First-principles data

Formula, Space group, Case, Theory, Result
orthorhombic Ba2PbF6, Immm, "(001) slab, 6.4 Å thick", hybrid DFT (HSE06), surface energy 0.47 J/m²
orthorhombic SrScAgSe3, Cmcm, -, PET-OMat-S+D3(BJ) (machine-learned potential), bulk modulus 54 GPa
cubic Sr2RuH6, Fm-3m, "(110) slab, 5.3 Å thick", HISS, calculated smallest direct gap 3.623 eV
strontium tungstate, -, "(010) film, about 12 Å thick, orientation given in the ordered crystal's axes, with selenium in place of the outermost oxygen", HISS, calculated smallest direct gap 2.414 eV
tetragonal Co2NiCu, I-4m2, "(100) slab, 3.5 Å thick", hybrid DFT (HSE06), density of states within about 0.2 eV of the Fermi level 0.160 states/eV per atom; spin polarisation near the Fermi level 36.85 %; largest spin moment on one atom 2.122 μB
tetragonal BaIr2BP, I4mm, "neutral antisite boron on the phosphorus sublattice (B_P), supercell size: 25 atoms", DFT (r2SCAN), density of states within about 0.4 eV of the Fermi level 0.257 states/eV per atom
tetragonal RhNbO4, I41md, "(100) slab, 10.1 Å thick", hybrid DFT (HSE06), calculated smallest direct gap 0.798 eV
LaTiNbO6, C2, -, AM05, calculated widest gap near the Fermi level 3.351 eV; calculated gap between filled and empty levels 3.351 eV
monoclinic Hg3S2Se, Cc, "(010) slab, 12.7 Å thick", HISS, calculated band gap 1.41 eV
Sn2PtS3Se3, P3m1, -, rVV10, formation energy -0.38 eV per atom
triclinic ScMg2Cu2, P-1, -, hybrid DFT (HSE06), volume 18.8 Å³ per atom
monoclinic AlGa3S6, Cm, -, SevenNet-0 (machine-learned potential), shear modulus (Hill average) 14.63 GPa; Young's modulus (Hill average) 37.08 GPa; highest zone-centre vibration of the computed cell 445.8 cm⁻¹; energy of mixing from Ga2S3 and Al2S3 in the I41md structure 1.233 meV/atom; Poisson's ratio (Hill average) 0.267; longitudinal speed of sound in a polycrystal 4.053 km/s